Simulation summary

compound & space group & case & method & remark & result \\
\hline
amorphous mixed oxide of indium, gallium and zinc in the atomic proportions 1:1:4 & - & O atom (neighbours Ga at 1.93 Å (which has 5 O), Zn at 2.02 Å (5 O), Ga at 2.05 Å (5 O), In at 2.20 Å (5 O); 2.44 Å from the defect) at interstitial H (charge -1; as H on metal; nearest metals Zn at 1.8 Å, Ga at 1.8 Å, Zn at 2.2 Å, Zn at 2.5 Å and Zn at 2.7 Å) & HSE06 ΔSCF on r²SCAN geometries & not checked against measurements; a learned potential made the glass; usually not the lowest form at this charge; without the cell's charged background, about 0.2 eV higher per unit of positive charge & core-level O 1s binding-energy shift (relative to its element's mean in the defect-free film) -0.48 eV \\
Mo & Im-3m & interstitial nitrogen atom paired with a substitutional sulfur atom on the molybdenum site, 108-site supercell & DFT (r2SCAN) & - & N-S distance (in the most stable configuration found) 2.40 Å \\
α-cristobalite SiO2(101) with a single-silanol surface concentration of 4.9 × 10¹⁴ cm⁻² & - & reaction O-SiH2(SiH3)* + H2O → O-SiH2(OH)* + SiH4 (co-reactant's ligand exchange; following O-H* + Si3H8 → O-SiH2(SiH3)* + SiH4; the grafted Si is bonded to one O of the surface), 1.63 nm² cell & rev-vdW-DF2//r²SCAN+rVV10 & r2SCAN+rVV10 missed its lab check on barriers & activation barrier (from the adsorbed state) 1.48 eV; transition-state energy (relative to the separated reactants) 0.81 eV; reverse barrier (from the adsorbed products) 2.37 eV \\
SiO2 on 4H-SiC(11-20) & - & O atom (bonded to 3 Si at 1.79 to 1.84 Å; 0.3 Å from the defect's centre; 1.0 Å into the 4H-SiC from the interface) at a C vacancy (charge +2; 0.8 Å into the 4H-SiC from the interface) in a stack & HSE06 ΔSCF & atoms' shifts narrowly missed their lab check; one small model of the interface; atoms move off their sites; includes this model's interface dipole & core-level O 1s binding-energy shift (relative to the mean line inside the amorphous SiO2 without the defect) 1.93 eV \\
α-Al2O3 & - & carbon–magnesium defect pair (C_O–Mg_Al), charge -1, spin 1, about C1 symmetry, nucleus: O with 4 Al at 1.85 to 1.97 Å, 2.69 Å from the atom with the most spin & hybrid DFT (HSE06) & - & net p spin on the atom (in its PAW sphere) 0.029 electrons \\
4H-SiC & - & magnesium–titanium defect pair (Mg_Si–Ti_Si), 4H polytype, charge -1, C1 symmetry & RPBE at r²SCAN's lattice & - & mean distance from Mg to 4 C neighbours (for the defect's Mg) 2.088 Å \\
hydroxylated (0001) slab of hexagonal La2O3 bearing 10.0 OH per square nanometer of surface & - & reaction O-H* + O-ZrCl3* → (O)2ZrCl2* + HCl (later ligand exchange; following O-H* + ZrCl4 → O-ZrCl3* + HCl; the grafted Zr is bonded to one O and two OH of the surface), 1.20 nm² cell & transition-state theory on ωB97M-V//r²SCAN+rVV10 & r2SCAN+rVV10 missed its lab check on barriers; a lower path may exist; may be largely strain; other bonds change too; the products lie above the transition state & log10 of the rate constant of crossing the barrier in s⁻¹ (100 °C) -11.7; log10 of the rate constant of crossing the barrier in s⁻¹ (200 °C) -6.4; log10 of the rate constant of crossing the barrier in s⁻¹ (300 °C) -2.9; log10 of the rate constant of crossing the barrier in s⁻¹ (400 °C) -0.4 \\
cubic In2O3 & - & cadmium on the indium site (Cd_In), C2-symmetric In site, charge -1, no free-carrier scattering, 1e20 defects/cm³, 300 K, relaxation-time approximation & HSE06 (partly with r²SCAN force constants) + T-matrix and Boltzmann transport & the same calculation in r2SCAN missed its lab check on dopants that give free carriers; the defect's scattering is probably a little low & phonon frequency (below which 50% of the heat is carried) 1.5 THz; phonon mean free path (below which 50% of the heat is carried) 130 nm \\
amorphous gallium zinc oxide with an atomic Ga:Zn ratio of 1:1 & - & Ga atom (bonded to 4 O; 3.88 Å from the defect) at an O vacancy (charge +2; the missing O was bonded to 2 Ga and 1 Zn; nearest metals Zn at 2.5 Å, Ga at 2.9 Å, Ga at 2.9 Å, Zn at 2.9 Å and Ga at 3.1 Å) & DFT (r2SCAN) & not checked against measurements; a learned potential made the glass; includes a lasting rearrangement of the glass; without the cell's charged background, about 0.2 eV higher per unit of positive charge; with the core hole its sign may differ & initial-state Ga 1s binding-energy shift (relative to its element's mean in the defect-free film) 0.26 eV; initial-state Ga 1s binding-energy shift (relative to the same atom without the defect) 0.21 eV \\
the reaction SiHCl3* → SiCl3* + H* on Co/Si-terminated CoSi(100) precovered with 1.9 (EtCp) per nm² & - & 1.56 nm² cell & optB88-vdW//rev-vdW-DF2 & the same calculation in rev-vdW-DF2 missed its lab check on clean surfaces' barriers; it may split as it lands & activation barrier from the adsorbed reactant 0.55 eV \\
InAlP2 & P-4m2 & rhenium on the indium site (Re_In) & r²SCAN with HSE06 band edges & - & zero phonon line (electron capture at charge +1) 1.43 eV; relaxation energy (electron capture at charge +1) 0.13 eV; emission width at 300 K (electron capture at charge +1) 0.19 eV \\
regular Si atom (as a self-trapping site) near the interface of HfO2/nitrided SiO2 on Si(001) & - & 2.3 Å into the amorphous SiO2 from interface 1, the upper (001) face of Si against SiO2, at a site bonded to 4 O, Fermi level at the VBM of Si & hybrid DFT (HSE06) & one site in one model; not checked against measurements & formation energy from the neutral site as built (charge 0) 0.00 eV \\